Computed values

| Compound | Space group | System | Theory | Remark | Result | experimental value |
|---|---|---|---|---|---|---|
| K2SrAu4 | #166 | - | r2SCAN+rVV10 | - | atomic volume 33.5 Å3/atom | - |
| hexagonal YPdAl | #189 | - | r²SCAN | - | shear elastic modulus 27 GPa; elastic modulus (E) 74 GPa | - |
| Y2Si3O3N4 | #113 | - | r²SCAN | - | formation energy per atom -2.34 eV/atom | - |
| Nb4GaGeC2 | P-6m2 | - | r²SCAN | - | formation energy per atom -0.59 eV/atom | - |
| LaTiO2N | I212121 | - | r²SCAN | - | optical permittivity ε_opt 7.71; lowest zone-center optical phonon frequency -65 cm^-1; ω_max(Γ) with LO–TO splitting 888 cm^-1 | - |
| CdAlAsSe | R3m | - | r2SCAN+rVV10 | - | κ_L along a at 300 K (BTE, r2SCAN) 12.53 W/mK; phonon thermal conductivity along b at 300 K from r²SCAN Boltzmann transport calculations 12.53 W/mK; c-axis lattice thermal conductivity at 300 K from the Boltzmann transport equation with r2SCAN 9.02 W/mK; mean free path above which phonons carry half of the heat at 300 K (Boltzmann transport, r²SCAN) 52.4 nm; Tr(κ_L)/3 of the isotopically pure material at 300 K (BTE, r2SCAN functional) 11.59 W/mK; fractional four-phonon contribution to the inverse lifetime of heat-carrying phonons at 300 K from Boltzmann transport theory at the r2SCAN level 17.9 % | - |
| pyrochlore yttrium dititanate | #227 | - | PBE0 | - | theoretical lowest direct bandgap 5.30 eV; theoretical E_gap with SO coupling 5.29 eV; mass density 5.02 g/cc; formation energy with respect to competing phases -6 meV/atom | density = 5030 kg/m³, or 5.03 g/cm³ |
| ZnAlON | #26 | - | DD-r2SCANH with spin-orbit coupling | - | theoretical energy band gap 4.40 eV | - |
| YCu4Zn | P-6m2 | - | phonons alone in r2SCAN, at 300 K | - | electron mean free path λ at 300 K (r2SCAN) 6.0 nm | - |
| LiGa2AsSe2 | #119 | - | r²SCAN | - | shear elastic modulus 26 GPa; elastic modulus (E) 65 GPa | - |
| PtIn6Ge2O9 | #225 | donors: 40, acceptors: 10, bias: 0.3, permittivity: 13.4 | HSE06 with spin-orbit coupling | - | theoretical difference between the lowest direct and fundamental band gaps (E_dir − E_g) 0.08 eV; n-side electron DOS mass 0.83 m_e | - |
| Ca2Sc2Sn2O | #139 | - | Boltzmann equation in the hybrid HSE06 | without scattering by electrons; metallic, and in good metals electrons carry most of the heat; the lattice part leaves out scattering by electrons, so may be too high | HSE06 Boltzmann-transport lattice thermal conductivity anisotropy (highest/lowest direction) at 300 K 3.46; lattice thermal conductivity along the least conductive direction at 300 K (BTE, HSE06) 1.97 W/mK; mean phonon thermal conductivity at 300 K from Boltzmann transport with the HSE06 hybrid functional 5.21 W/mK | - |
| Ba4InSbO8 | #65 | - | r²SCAN | - | shear elastic modulus 52 GPa; elastic modulus (E) 133 GPa | - |
| Ag2AlBS4 | #82 | (103) surface | r²SCAN | - | surface energy γ 0.61 J m⁻² | - |
| Gd3Si2O8Br | Ima2 | - | HSE06 | - | theoretical energy band gap 5.66 eV | - |
| hexagonal MnNiGe | P63/mmc | - | r²SCAN | - | atomic volume 13.1 Å3/atom | - |
| Zr2AsO2 | #139 | - | r²SCAN | - | theoretical lowest direct bandgap 0.77 eV | - |
| Sr5Ge3 | #140 | - | r²SCAN | - | theoretical energy band gap 0.00 eV | - |
| Li2BaSiTe4 | #121 | - | r²SCAN | - | atomic volume 31.9 Å3/atom | - |
| Mg7SiN6 | Ibam | - | r²SCAN | - | shear elastic modulus 90 GPa; elastic modulus (E) 220 GPa | - |
| Cr2SnSeO8 | #65 | temperature: 300 | Boltzmann equation in the hybrid HSE06 | without scattering by spins | mean phonon thermal conductivity at 300 K from Boltzmann transport with the HSE06 hybrid functional 31.21 W/mK; lattice thermal conductivity along the least conductive direction at 300 K (BTE, HSE06) 20.06 W/mK; HSE06 Boltzmann-transport lattice thermal conductivity anisotropy (highest/lowest direction) at 300 K 2.06 | - |
| Ni4GaGe3 | Pmc21 | (130) surface, no spin | r²SCAN | - | vacuum work function 4.60 eV | - |
| NaSi2N3 | #36 | - | r2SCAN+rVV10 | - | shear elastic modulus 125 GPa; elastic modulus (E) 310 GPa | - |
| monoclinic double perovskite strontium yttrium niobate | - | - | r2SCAN with the gap of HSE06, with independent particles | - | largest principal refractive index in the long-wavelength limit 2.01; Wemple–DiDomenico oscillator energy 9.0 eV | - |